Computed values

Calculations on HfSb (Cmcm) with BEEF-vdW yield a D(E) averaged from about 0.4 eV below to about 0.4 eV above EF of 0.541 states/eV per atom.
With r2SCAN, we obtain for BaAuZn (Cmcm) a D(E) averaged from about 0.4 eV below to about 0.4 eV above EF of 0.594 states/eV per atom.
Calculations on SSnTe (Aem2) with LDA (remark: doubtful: a label or description may not fit the structure that was computed) yield a D(E) averaged from about 0.4 eV below to about 0.4 eV above EF of 0.348 states/eV per atom.
With r2SCAN, we obtain for HfNi4V (Pmmn) (on the lattice of VMoNi4) a D(E) averaged from about 0.4 eV below to about 0.4 eV above EF of 0.788 states/eV per atom.
Calculations on Ba3NiRu2Ir3As6 (F222) (+1.2% biaxial strain in the (100) plane) with HISS yield a D(E) averaged from about 0.4 eV below to about 0.4 eV above EF of 0.437 states/eV per atom.
With r2SCAN, we obtain for NiO2Rb3 (P42/mnm) (+2.25% uniaxial strain along [110], other dimensions held) a D(E) averaged from about 0.4 eV below to about 0.4 eV above EF of 0.467 states/eV per atom, a DOS spin polarization near EF of -99.87 %, a largest on-site spin moment of 0.796 μ_B, a strain energy of 36.73 meV atom⁻¹ and a uniaxial stress (tension positive) of 1.558 GPa.
Calculations on Fe13Ge3 (Pm-3m) (+1.5% uniaxial strain along [111]) with HSE12s yield a D(E) averaged from about 0.4 eV below to about 0.4 eV above EF of 0.257 states/eV per atom, a DOS spin polarization near EF of -21.01 % and a largest on-site spin moment of 3.234 μ_B.
With optPBE-vdW, we obtain for Ta4MoRuC2N4 (Cm) (+1.5% biaxial strain in the (001) plane, other dimensions held) a D(E) averaged from about 0.4 eV below to about 0.4 eV above EF of 0.451 states/eV per atom, a strain energy of 8.372 meV atom⁻¹ and an average in-plane stress (σxx + σyy)/2 (tensile > 0) of 7.700 GPa.